{"formula": "peroxide O-O dimer (self-trapped holes, defect charge +2) in amorphous In-Zn-O (1:1 In:Zn)", "case": "on atoms within a few Å of an O site at the top of the valence band, originally bonded to Zn at 2.00 Å, In at 2.09 Å, Zn at 2.09 Å, In at 2.17 Å, Fermi level at the conduction band minimum, against the perfect film", "xc": "DFT (r2SCAN)", "remark": "a learned potential made the glass; not checked against measurements, and a related check on crystals missed; one site in one model", "formation energy of the defect in the +2 charge state [eV]": 1.58}
{"formula": "InGaZnO₄ (amorphous)", "case": "O atom (bonded to 1 In, 2 Ga and 1 Zn at 1.86 to 2.22 Å), quenched, defect-free, sample ID 3", "xc": "DFT (r2SCAN)", "remark": "such values missed their lab check; a learned potential made the glass", "¹⁷O NMR quadrupolar coupling parameter C_Q [MHz]": 1.82, "EFG asymmetry parameter η": 0.59}
{"formula": "hydroxylated monoclinic ZrO2(-111), with 4.5 bridging OH per nm²", "case": "tetrakis(dimethylamido)zirconium adsorbed on a full inhibitor layer of bis(dimethylamino)dimethylsilane (bound by SiMe2(NMe2)2 + H* → SiC4H12N* + C2H7N; 2.3 per nm²), less one molecule per cell,, 1.33 nm² cell, gas at 10 Pa", "xc": "transition-state theory on r2SCAN+rVV10", "remark": "not checked against measurements; with estimated vibrations", "log10 of the equilibrium fractional coverage of the molecular (non-dissociated) precursor state at 250 °C, ignoring its reactions": -1.9}
{"formula": "gas-phase reaction Mo((CH3)3CN)2Cl2 → Mo(CH3C(CH3)N)((CH3)3CN)Cl2 + CH3", "xc": "ωB97M-V//PBE0-D3(BJ)", "remark": "not checked against measurements", "Δ_rH(298 K) [kJ/mol]": 250.7}
{"formula": "KHg", "sg": "P-1", "case": "r2SCAN structure, axes a < b < c", "xc": "r2SCAN+SOC + Boltzmann transport with a constant relaxation time", "remark": "the same calculation in r2SCAN missed its lab check on Hall coefficients for a constant mean free path; a component's sign depends on the scattering that is assumed; so anisotropic that a polycrystal's value can lie far from the mean", "direction-averaged initial slope dρ_H/dB of the ordinary Hall resistivity at 295 K (negative if electron-like) [×10⁻¹⁰ m³/C]": -14.0}
{"formula": "TiN", "sg": "Fm-3m", "case": "in shear on (110) along [001], other stresses relaxed", "xc": "RPBE", "remark": "past the first instability in r2SCAN", "true shear stress τ at γ = 31.5% [GPa]": 50.6, "true shear stress τ at γ = 35% [GPa]": 54.3, "true shear stress τ at γ = 38.5% [GPa]": 55.8, "true shear stress τ at γ = 42% [GPa]": 53.8}
{"formula": "gaseous SnCl3(NCO)", "case": "name: trichloro(isocyanato)tin", "xc": "ωB97X-D3(BJ)", "zero-point energy [eV]": 0.471, "lowest harmonic vibrational frequency [1/cm]": 24, "highest harmonic frequency [1/cm]": 2338}
{"formula": "P-4m2 Si₃Ge with 2.5×10²⁰ Sb atoms/cm³ occupying 2.08% of the Ge positions", "case": "ordered-alloy model without spin-orbit coupling, periodic arrangement of neutral dopant atoms, undoped bulk r2SCAN cell dimensions", "xc": "TASK on r2SCAN geometries", "remark": "the same calculation in HSE06 missed its lab check", "optical mass for the same number of electrons added to the frozen bands of the undoped host [mₑ]": 0.448, "bare plasma energy for the same number of electrons in the rigid bands of the undoped host [eV]": 0.880}
{"formula": "Ru(PF₃) adsorbed on CO-precovered Ru(0001) with 5.9 CO per nm²", "case": "A = 1.02 nm²", "xc": "RPBE//rev-vdW-DF2", "remark": "the same calculation in rev-vdW-DF2 missed its lab check on clean surfaces; a bond is so stretched that an adsorbate may be little more than its pieces; a ligand is bound by another atom than usual", "ΔE_ads relative to the clean surface (positive = weaker adsorption) [eV]": 0.63}
{"formula": "amorphous WO3 with 4.1 OH per nm² (a model of tungsten's native oxide)", "case": "reaction O-H* + MoO2Cl2 → O-MoO2Cl* + HCl at a full inhibitor layer of bis(dimethylamino)dimethylsilane (bound by SiMe2(NMe2)2 + 2 H* → SiC4H13N* + C2H7N; 2.0 per nm²), less one molecule per cell,, 1.46 nm² cell, gas at 10 Pa", "xc": "transition-state theory on r2SCAN+rVV10", "remark": "not checked against measurements; one patch of a glass that a learned potential made; with estimated vibrations", "−k_B d ln k_des/d(1/T) of the gaseous product at 400 °C [eV]": 0.46, "log10 A (s⁻¹) for desorption of the gaseous product at 400 °C": 15.7, "log10 of the desorption rate constant of the gaseous product in s⁻¹ at 400 °C": 12.3}
{"formula": "second intermediate in the aqueous cleavage of the Si-O bond of SiF3-OH by OH⁻", "case": "3 further explicit waters, etchant at 1 mol/L, associative path; at this point: adduct", "xc": "B3LYP-D4/C-PCM", "length of the Si–O bond to the leaving group [angstrom]": 1.742}
{"formula": "amorphous In-Ga-Zn-O (In:Ga:Zn = 3:1:2)", "case": "nearest metal to an H on metal at an O vacancy holding one H (charge +1)", "xc": "LAK ΔSCF on r2SCAN geometries", "remark": "not checked against measurements; a learned potential made the glass; some sites include a lasting rearrangement of the glass", "1σ of the Zn 2p CLS (N = 8 sites with Zn as that atom) [eV]": 0.19}
{"formula": "Pt₂Al₃", "sg": "P-3m1, no. 164", "case": "Pt-rich by 0.2 at.%", "xc": "r2SCAN + transition-state theory with r2SCAN vibrations", "remark": "this method missed its lab check on diffusion in compounds; a lower path may exist", "E_a(Al, ∥ c, 300 °C) for net transport, non-tracer [eV]": 2.03, "log10 D_Al (cm²/s) at 100 °C, ∥ c, net transport, not tracer": -30.7, "log10 D_Al (cm²/s) at 300 °C, ∥ c, net transport, not tracer": -21.1, "log10 D_Al (cm²/s) at 400 °C, ∥ c, net transport, not tracer": -18.4, "D_0,c(Al), net-transport diffusivity, not tracer [cm²/s]": 0.0006, "activation volume for net-transport (non-tracer) diffusion of Al along the c axis [atomic volumes]": 1.25}
{"formula": "adsorbed HCl on Si-terminated NbSi₂(10-12)", "xc": "detailed balance with unit sticking on rev-vdW-DF2", "remark": "this method missed its lab check on binding energies", "log10 k_des (s⁻¹) at 200 °C": 11.8, "log10 k_des (s⁻¹) at 300 °C": 12.1, "log10 k_des (s⁻¹) at 400 °C": 12.3}
{"formula": "Ru(0001)/amorphous Al₂O₃/Ru(0001) stack", "case": "Al atom (bonded to 3 O at 1.74 to 1.86 Å and 3 Ru at 2.60 to 2.73 Å; 2.1 Å into the amorphous Al2O3 from the electrode's outer plane) in a stack", "xc": "DFT (r2SCAN)", "remark": "one small model of the interface; the stack has a lower, rebuilt form", "ground-state atoms-in-molecules (AIM) charge on Al [e]": 2.30, "number of screening electrons drawn onto the core-hole atom in states within roughly 1 eV of the Fermi energy": 0.04}
{"formula": "freestanding (100)-oriented rutile TiO₂ (P42/mnm) film 6 cation layers thick", "case": "under -2% biaxial strain, clean surfaces", "xc": "LDA on r2SCAN+rVV10 geometries", "remark": "not checked against measurements", "specific surface energy (mean of both faces, relative to the equally strained crystal) [J/m²]": 1.11, "magnitude of the vacuum-level step across the film [eV]": 0.01}
{"formula": "AlN(0001) with θ(NH₂) = 0.75 and θ(NH₃) = 0.25 per top-layer Al atom", "case": "reaction N-H* + MoO2Br2 → N-MoOBr2(OH)*, 1.00 nm² slab cell, gas phase at 10 Pa", "xc": "transition-state theory on rev-vdW-DF2//r2SCAN+rVV10", "remark": "this method missed its lab check on sticking probabilities; a lower path may exist; a proton moves first, over the path's highest saddle; includes a surface proton's move; other bonds change too; the polar slab has an unscreened field; the product can fall back, so it assumes a further step that takes 1 s; with estimated vibrations", "log10 of the net turnover frequency in s⁻¹ at 150 °C, neglecting competing reactions": -5.4, "log10 of the net turnover frequency in s⁻¹ at 250 °C, neglecting competing reactions": -7.1, "log10 of the net turnover frequency in s⁻¹ at 350 °C, neglecting competing reactions": -8.3, "log10 of the net turnover frequency in s⁻¹ at 450 °C, neglecting competing reactions": -9.2}
{"formula": "Si on Ga's site in free-standing monolayer GaS", "xc": "r2SCAN+rVV10+SOC", "remark": "such values missed their lab check", "transition level ε(0/+) measured from the VBM [eV]": 2.09, "transition level ε(0/+) measured down from the CBM [eV]": 0.71, "(+1/0) charge transition level relative to the vacuum level [eV]": -4.40, "transition level ε(-/0) measured from the VBM [eV]": 2.39, "transition level ε(-/0) measured down from the CBM [eV]": 0.41, "(0/-1) charge transition level relative to the vacuum level [eV]": -4.10}
{"formula": "methylated amorphous SiO2 (a model of SiOCH), with 2.8 Si-CH3 and 1.4 OH per nm²", "case": "reaction O-H* + SiMe2(NMe2)2 → O-SiMe2(NMe2)* + HNMe2 (SiMe2(NMe2)2 = bis(dimethylamino)dimethylsilane), 1.45 nm² cell", "xc": "r2SCAN+rVV10", "remark": "this method missed its lab check on barriers; one patch of a glass that a learned potential made; the slab may have a lower form", "activation energy from the adsorbed state [eV]": 0.56, "transition-state energy referenced to the reactants at infinite separation [eV]": -0.36}
{"formula": "gallium zinc oxide (amorphous, 1 Ga per 2 Zn)", "case": "O atom (bonded to 1 Ga and 2 Zn; to 1 Ga and 3 Zn without the defect; 2.79 Å from the defect) at an O vacancy holding one H (charge -1; as H on metal; the missing O was bonded to 4 Zn; nearest metals Zn at 1.6 Å, Zn at 1.8 Å, Zn at 1.9 Å, Zn at 2.1 Å and Zn at 2.9 Å)", "xc": "DFT (r2SCAN)", "remark": "such values missed their lab check; a learned potential made the glass; it may ionize in a larger cell; metals trap two of the electrons, and in HSE06 such forms are almost never as stable as charge +1", "¹⁷O NMR quadrupolar coupling parameter C_Q [MHz]": 4.27, "EFG asymmetry parameter η": 0.20}
{"formula": "bare rutile SnO2(110)", "case": "ligand transfer O* + SF4 → O-SF3* + F*, which hands F to a top Sn atom (originally bonded to 5 O), 1.29 nm² cell", "xc": "rev-vdW-DF2//r2SCAN+rVV10", "remark": "not checked against measurements; sensitive to the slab's thickness", "energy of reaction, separated reactants to product [eV]": -1.71}
{"formula": "bare copper(111) versus amorphous SiO₂, OH coverage 4.1 nm⁻²", "case": "initial uptake of tris(dimethylamino)silane with no inhibitor, precursor gas at 10 Pa", "xc": "transition-state theory on r2SCAN+rVV10 (no better than guessing on published processes)", "remark": "this method missed its lab check on sticking probabilities; first steps on ideal surfaces, not a film's selectivity; one patch of a glass that a learned potential made; the slab has a lower form; this approach missed its lab check on selectivity; uptake on Cu(111) may be too high", "log10 of the ratio of the uptake rate on Cu(111) to that on SiO₂ at 150 °C": 1.7, "log10 of the ratio of the uptake rate on Cu(111) to that on SiO₂ at 250 °C": 2.8, "log10 of the ratio of the uptake rate on Cu(111) to that on SiO₂ at 350 °C": 3.5}
{"formula": "the aqueous cleavage of the Si-N bond of Si(NH2)2-NH in the ring Si(NH2)2NH(SiH2NH) (a cluster model of silicon nitride) by HF2⁻", "case": "3 further explicit waters, etchant at 1 mol/L, an alternative to the lowest path found, associative path", "xc": "ωB97M-V/C-PCM//B3LYP-D4", "remark": "this method missed its lab check; ωB97M-V's Si-N barriers are far below those from measured etch rates", "largest free energy barrier at 25 °C measured from the reactants or any preceding minimum [kJ/mol]": 57.9}
{"formula": "gas-phase dissociative ionization e⁻ + GaBr3(thf) → GaBr3 + THF⁺ + 2 e⁻", "case": "thf: tetrahydrofuran", "xc": "r2SCAN-D4//ωB97X-D3(BJ)", "remark": "not checked against measurements", "thermodynamic threshold (T = 0 K) [eV]": 10.05}
{"formula": "gas-phase reaction IrF₆ + HI → IrF₅I + HF", "xc": "ωB97X-D3(BJ)", "ΔS_r(T = 298 K, P = 1 bar) [J/(mol K)]": 26.7, "zero-point energy difference (products minus reactants) [kJ/mol]": 2.9}
{"formula": "cleavage of the MnI₂–I bond in gas-phase MnI₃", "xc": "CCSD(T)//ωB97X-D3(BJ)", "remark": "not checked against measurements", "bond dissociation energy at 0 K [eV]": 0.67}
{"formula": "wurtzite AlN alloyed with Mg and V at 8.33% and 4.17% of the cation sites, respectively", "case": "unstressed single-domain crystal, disorder represented by a single Al₄₂Mg₄V₂N₄₈ quasirandom cell", "xc": "DFT (PBEsol)", "remark": "not checked against measurements", "second-order elastic constant C11 [GPa]": 348, "second-order elastic constant C12 [GPa]": 132, "second-order elastic constant C13 [GPa]": 110, "second-order elastic constant C33 [GPa]": 310, "second-order elastic constant C44 [GPa]": 102}
{"formula": "reaction Ni(acac)2* → Ni(acac)* + acac* on Si-terminated NiSi2(111)", "case": "acac: acetylacetonate", "xc": "r2SCAN+rVV10//rev-vdW-DF2", "remark": "this method puts whole depositions too far uphill", "energy of reaction with all species adsorbed separately [eV]": -1.32}
{"formula": "Sn cluster with 2 atoms on Cu(100)", "case": "best structure from the search, no reaction with the substrate", "xc": "DFT (PBEsol)", "remark": "the same calculation in r2SCAN+rVV10 missed its lab check; the program warned about an electronic state", "E_b = (E_slab + n E_atom − E_cluster/slab)/n [eV]": 4.20}
{"formula": "dissociation of adsorbed CH₃OH into adsorbed CH₃O and H on the Al/Ni-terminated NiAl(110) surface", "xc": "r2SCAN+rVV10//rev-vdW-DF2", "remark": "not checked against measurements", "energy of reaction with all species adsorbed separately [eV]": -0.68}
{"formula": "Si at the Σ11 (113)[1-10] symmetric tilt grain boundary in bcc Mo", "case": "substituting for Mo, 1.01 solute atoms per nm²", "xc": "PBEsol + Landauer transport", "remark": "the same calculation in r2SCAN missed its lab check on pure metals' clean boundaries; may not be converged", "added area-specific resistance vs. the undoped boundary [fΩ m²]": 0.028, "resistance-area product [fΩ m²]": 0.845, "mean probability of electron backscattering at the interface [%]": 51.6, "ballistic Landauer conductance per unit area [×10¹⁵ S/m²]": 0.6104}
{"formula": "an isolated pair of neutral He and O atoms", "case": "lowest electronic state found, head-on collision, by centre-of-mass energy", "xc": "scalar-relativistic Hartree-Fock", "remark": "not checked against measurements", "classical turning point at 1000 eV [angstrom]": 0.1228, "classical turning point at 3000 eV [angstrom]": 0.0556}